Q: What does PBEsol ΔSCF on r²SCAN+rVV10 geometries give for an F atom (in C4F6; bonded to C; F-C 1.35 Å; one of 2 alike) of reacted octafluorocyclobutane (split into C4F6 (on Ti) and 2 × F (on Ti)) on bare TiN(100) (coverage 0.86 per nm²) (remark: its lab check passed, but had no case like this; other products may be lower; a charge-transfer final state, so the main line may lie higher)?
A: The F 1s binding energy (referenced to the Fermi level, calibrated to one measured line) is 688.61 eV.

Task: estimate the LAK on r²SCAN geometries result for an O atom (bonded to 4 In; 3.72 Å from the defect) at an O vacancy (charge +2; the missing O was bonded to 1 Ga and 2 Zn; nearest metals Zn at 2.4 Å, Zn at 2.5 Å, Ga at 2.7 Å, In at 2.9 Å and Ga at 3.4 Å) in amorphous phase of In-Ga-Zn-O with 5:1:3 cation stoichiometry (remark: such values missed their lab check; a learned potential made the glass).
Answer: C_Q (e²qQ/h) of ¹⁷O -1.59 MHz

Task: estimate the PW6B95-D3(BJ)//ωB97X-D3(BJ) result for the gas-phase reaction MoCl5 + Si(NH2)3 → MoCl4 + SiCl(NH2)3 (second reactant: a molecular model of a K centre, which is a threefold Si with an unpaired electron; surface modeled: silicon nitride) (remark: not checked against measurements; the pair has a much lower bound form, so the molecule may stay on the site instead).
Answer: heat of reaction ΔH at 298 K -314.9 kJ/mol

Task: estimate the r²SCAN + transition-state theory with r²SCAN vibrations result for Al3Os2 (I4/mmm, no. 139) (stoichiometric crystal) (remark: this method missed its lab check on diffusion in compounds; a lower path may exist; uses lower magnetic states in which it wasn't relaxed).
Answer: activation energy for net-transport (non-tracer) diffusion of Os along the c axis at 300 °C 5.84 eV, log₁₀ of the c-axis Os diffusivity for net mass transport (not the tracer diffusivity) in cm²/s at 100 °C -80.4, log₁₀ of the c-axis Os diffusivity for net mass transport (not the tracer diffusivity) in cm²/s at 300 °C -52.8, log₁₀ of the c-axis Os diffusivity for net mass transport (not the tracer diffusivity) in cm²/s at 400 °C -45.2, frequency factor D0 for net transport of osmium along c, as distinct from tracer diffusion 0.04 cm²/s and activation volume ΔV* of the net-transport diffusion coefficient of Os along c (not the tracer coefficient) 1.12 atomic volumes

Task: estimate the r2SCAN result for an O atom (bonded to 1 In and 3 Zn; 2.50 Å from the defect) at an O vacancy holding two H (charge 0; as two H on metals; the missing O was bonded to 2 Ga and 1 Zn; nearest metals Ga at 1.9 Å, Zn at 2.1 Å, Ga at 2.5 Å, Ga at 3.1 Å and Zn at 3.4 Å) in amorphous InGaZnO4 (remark: not checked against measurements; a learned potential made the glass; with the core hole its sign may differ).
Answer: initial-state oxygen 1s core-electron binding energy minus its mean value in the film without defects -0.05 eV and initial-state chemical shift of the O 1s XPS binding energy from the same atom's defect-free value -0.38 eV

Task: estimate the r2SCAN result for the coincidence interface of B20 CoSi(001) with TiN(001) (matched at 4:9 surface cells, rotated by 0°, TiN strained by -2.4% and -2.4%) (remark: this method missed its lab check; an idealized interface; the interface was relaxed in a higher electronic state).
Answer: work of adhesion 1.19 J/m^2

Q: What does rev-vdW-DF2//r²SCAN+rVV10 give for the reaction N-H* + MoCl5 → N-MoCl4* + HCl at a full inhibitor layer of dichlorodimethylsilane (bound by SiMe2Cl2 + H* → SiC2H6Cl* + HCl; 2.6 per nm²) on amorphous Si3N4 film surface with NH2 and NH site densities of 4.3 and 4.3 nm⁻², respectively (1.16 nm² cell) (remark: not checked against measurements; its edge-sharing tetrahedra may be unusually reactive; one patch of a glass that a learned potential made; the slab has a lower form)?
A: The reaction energy from the separated reactants to the separated products is 0.02 eV.

Q: What does rev-vdW-DF2 give for CH2CH2I adsorbed on Mo(110) precovered with 2.7 CH2CHCH2 per nm² (1.12 nm² cell) (remark: this method missed its lab check on clean surfaces)?
A: The E_form (ref. CH4(g), HI(g), H2(g)) is 0.90 eV.

Task: estimate the transition-state theory on CCSD(T)//PBE0-D3(BJ) result for the gas-phase reaction As(NMe2)3 + HF → AsF(NMe2)2 + HNMe2 (remark: not checked against measurements; the reactants first form a complex; the barrier from the reactants' complex may be much higher).
Answer: log10(k′/s⁻¹), with k′ the pseudo-first-order rate constant at 100 Pa co-reactant and 200 °C 1.2, log10(k′/s⁻¹), with k′ the pseudo-first-order rate constant at 100 Pa co-reactant and 300 °C 1.4 and log10(k′/s⁻¹), with k′ the pseudo-first-order rate constant at 100 Pa co-reactant and 400 °C 1.6

Q: What does r2SCAN give for near-interface oxygen vacancy in a-Al2O3/a-InGaZnO4 (2.0 Å into the amorphous Al2O3 from interface 2, at a site bonded to 2 Al) (remark: one site in one model; not converged with the cell's size; a lower structure may be missing; the same calculation in HSE06 missed its lab check)?
A: The U_eff = E(q+1) + E(q−1) − 2E(q) at q = +1 is -1.80 eV.

Q: What does ωB97X-D3(BJ) give for gaseous Mo(SiH3)(OH)F4 (remark: a species has a lower, rearranged form)?
A: The magnitude of the dipole moment is 2.49 D.

Task: estimate the transition-state theory on r²SCAN+rVV10 result for the reaction [CH3O3S]* + Mo(CO)6 → [CH3O3S]Mo(CO)5* + CO at a full inhibitor layer of methanesulfonic acid (bound by MeSO3H → CH3SO3* + ½ H2; 6.1 per nm²) on bare W(110) (1.48 nm² cell, gas at 10 Pa) (remark: not checked against measurements; with estimated vibrations).
Answer: log10 of the site-normalised net rate (s⁻¹) at 150 °C, parallel reactions not considered -12.9, log10 of the site-normalised net rate (s⁻¹) at 250 °C, parallel reactions not considered -10.9 and log10 of the site-normalised net rate (s⁻¹) at 350 °C, parallel reactions not considered -9.5